{"formula": "Si dangling bond (backed by three O) with added OH near the interface of SiO2 on Si0.75Ge0.25(110) strained to Si", "case": "4.3 Å into the amorphous SiO2 from interface 2", "xc": "r2SCAN", "remark": "one site in one model; the site was built around H, so may be tight; a lower structure may be missing; not checked against measurements", "passivation reaction energy (negative if exothermic) exchanging atoms with O2 molecules and H2 molecules (Fermi level at mid-gap of Si0.75Ge0.25) [eV]": -5.55, "passivation reaction energy (negative if exothermic) from H2O, releasing 1/2 H2 (Fermi level at mid-gap of Si0.75Ge0.25) [eV]": -3.07}